r2SCAN gives Ti2Fe2Ir2GaAl [P-4m2] an electric field gradient Vzz at Fe of -0.057 ×10²¹ V/m², an asymmetry parameter of the electric field gradient at Fe of 0.53, an electric field gradient Vzz at Ga of 0.141 ×10²¹ V/m², an asymmetry parameter of the electric field gradient at Ga of 0.00, an absolute value of eQV_zz/h at the gallium nucleus of 0.585 MHz and a highest NQR transition frequency for Ga of 0.292 MHz.
r2SCAN predicts that PbHClF2 [P2_1/m] has an electric field gradient Vzz at Cl of -2.53 ×10²¹ V/m², an asymmetry parameter of the electric field gradient at Cl of 0.68, an absolute value of eQV_zz/h at the chlorine nucleus of 5.01 MHz and a highest NQR transition frequency for Cl of 2.69 MHz.
r2SCAN predicts that Gd4O4(BO3)Cl [P2_1/c] has an electric field gradient Vzz at B of 2.75 ×10²¹ V/m², an asymmetry parameter of the electric field gradient at B of 0.05, an absolute value of eQV_zz/h at the boron nucleus of 2.70 MHz, a highest NQR transition frequency for B of 1.35 MHz, an electric field gradient Vzz at Cl of 2.97 ×10²¹ V/m² and an asymmetry parameter of the electric field gradient at Cl of 0.14.
r2SCAN gives Y5SbS4 [Immm] an electric field gradient Vzz at Sb of -3.94 ×10²¹ V/m², an asymmetry parameter of the electric field gradient at Sb of 0.50, an absolute value of eQV_zz/h at the antimony nucleus of 51.7 MHz and a highest NQR transition frequency for Sb of 14.9 MHz.
r2SCAN gives CrZn2Ga [P4/mmm] an electric field gradient Vzz at Cr of -0.77 ×10²¹ V/m², an asymmetry parameter of the electric field gradient at Cr of 0.79, an absolute value of eQV_zz/h at the chromium nucleus of 2.80 MHz, a highest NQR transition frequency for Cr of 1.54 MHz, an electric field gradient Vzz at Zn of 2.31 ×10²¹ V/m² and an asymmetry parameter of the electric field gradient at Zn of 0.37.
r2SCAN gives Pd2PtAu6 [C2/m] an electric field gradient Vzz at Pd of 1.15 ×10²¹ V/m², an asymmetry parameter of the electric field gradient at Pd of 0.25, an absolute value of eQV_zz/h at the palladium nucleus of 18.3 MHz and a highest NQR transition frequency for Pd of 5.42 MHz.
r2SCAN+rVV10 gives C13H15N3O2S [P-1] an electric field gradient Vzz at S of 4.00 ×10²¹ V/m², an asymmetry parameter of the electric field gradient at S of 0.15, an absolute value of eQV_zz/h at the sulfur nucleus of 6.71 MHz and a highest NQR transition frequency for S of 3.37 MHz.
r2SCAN+rVV10 predicts that SrIrSb2 [Cmcm] has an electric field gradient Vzz at Sr of 1.44 ×10²¹ V/m², an asymmetry parameter of the electric field gradient at Sr of 0.15, an absolute value of eQV_zz/h at the strontium nucleus of 10.6 MHz and a highest NQR transition frequency for Sr of 1.77 MHz.